DFT-r2SCAN run on amorphous mixed oxide of indium, gallium and zinc in the atomic proportions 1:3:2, Ga atom (neighbours O at 1.82, 1.84, 1.84 and 1.86 Å; nearest metal Ga at 2.94 Å), defect-free, quenched sample 8 (remark: not checked against measurements; a learned potential made the glass) finished: Ga 1s binding energy shift in the initial-state approximation, relative to the Ga mean in the pristine film = -0.29 eV
DFT-r2SCAN run on Ga-Zn-O in the amorphous phase (Ga:Zn at. ratio 5:1), Ga atom (neighbours O at 1.83, 1.84, 1.84 and 1.87 Å; nearest metal Ga at 2.86 Å; 2.46 Å from the defect) at an O vacancy (charge +2; the missing O was bonded to 3 Ga; nearest metals Ga at 2.2 Å, Ga at 2.4 Å, Ga at 2.5 Å, Ga at 2.5 Å and Ga at 2.8 Å) (remark: not checked against measurements; a learned potential made the glass; includes a lasting rearrangement of the glass; without the cell's charged background, about 0.2 eV higher per unit of positive charge; with the core hole its sign may differ) finished: Ga 1s binding energy shift in the initial-state approximation, relative to the Ga mean in the pristine film = 0.52 eV, initial-state chemical shift of the Ga 1s XPS binding energy from the same atom's defect-free value = 0.70 eV
DFT-r2SCAN run on non-crystalline Ga2O3, Ga atom (bonded to 5 O; 3.56 Å from the defect) at an O vacancy holding one H (charge -1; as H on metal; the missing O was bonded to 3 Ga; nearest metals Ga at 1.6 Å, Ga at 1.9 Å, Ga at 2.1 Å, Ga at 3.2 Å and Ga at 3.4 Å) (remark: not checked against measurements; a learned potential made the glass; metals trap two of the electrons; without the cell's charged background, about 0.2 eV higher per unit of positive charge; with the core hole its sign may differ) finished: Ga 1s binding energy shift in the initial-state approximation, relative to the Ga mean in the pristine film = 0.42 eV, initial-state chemical shift of the Ga 1s XPS binding energy from the same atom's defect-free value = 0.05 eV
DFT-r2SCAN run on amorphous mixed oxide of indium, gallium and zinc in the atomic proportions 1:1:2, Ga atom (bonded to 4 O; 3.91 Å from the defect) at an O vacancy with one H 2.1 Å away (charge -1; as H on metal; the missing O was bonded to 1 Ga and 3 Zn; the metals nearest to the vacant site are Ga at 1.5 Å, Zn at 1.7 Å, Zn at 1.8 Å, Zn at 2.0 Å and Zn at 3.3 Å) (remark: not checked against measurements; a learned potential made the glass; it may ionize in a larger cell; metals trap two of the electrons, and in HSE06 such forms are almost never as stable as charge +1; without the cell's charged background, about 0.2 eV higher per unit of positive charge; with the core hole its sign may differ) finished: Ga 1s binding energy shift in the initial-state approximation, relative to the Ga mean in the pristine film = -0.15 eV, initial-state chemical shift of the Ga 1s XPS binding energy from the same atom's defect-free value = 0.02 eV